Crystal & Symmetry & Case & Method & Remark & Result \\
\hline
α-cristobalite SiO$_2$(101) with a surface F concentration of 4.9 × 10¹⁴ atoms/cm² & - & etch step (*O)2SiF2 + HF(g) + HF(g) → (*O)SiF3 + *OH + HF(g) (HF breaking the Si-O back bond, with a second HF as the proton's relay; once the site has reacted with 1 HF), 1.63 nm² supercell & HSE06-D3(BJ)//r2SCAN+rVV10 with a ωB97M-V cluster correction & r2SCAN+rVV10 missed its lab check on barriers & activation barrier relative to the adsorbed reactants 0.96 eV; energy of the transition state with respect to the infinitely separated reactants 0.41 eV; reverse barrier from the adsorbed products 0.81 eV \\
LuGe$_2$ & Cmcm, No. 63 & - & HSE06 & not checked against measurements & specific Sharvin conductance, (111) plane 0.635 ×10¹⁵ S/m²; mean ballistic G/A, averaged over all planes 0.580 ×10¹⁵ S/m² \\
elementary step CCHCC* + * → CHC* + C2* on Ir(211) & - & - & harmonic transition-state theory on optB88-vdW//rev-vdW-DF2 & the same calculation in rev-vdW-DF2 missed its lab check on barriers & log10 of the forward rate constant in s⁻¹ at 200 °C 3.1; log10 of the forward rate constant in s⁻¹ at 300 °C 4.9; log10 of the forward rate constant in s⁻¹ at 400 °C 6.3; log10 of the reverse rate constant in s⁻¹ at 300 °C, per site at unit coverages -2.8 \\
*CH$_3$CH$_2$CH$_2$CH$_2$ → *CH$_3$CH$_2$CHCH$_2$ + *H over Ru(0001) & - & - & harmonic transition-state theory on optB88-vdW//rev-vdW-DF2 & the same calculation in rev-vdW-DF2 missed its lab check on barriers & log10 of the forward rate constant in s⁻¹ at 200 °C 11.6; log10 of the forward rate constant in s⁻¹ at 300 °C 11.8; log10 of the forward rate constant in s⁻¹ at 400 °C 12.0; log10 of the reverse rate constant in s⁻¹ at 300 °C, per site at unit coverages 7.3 \\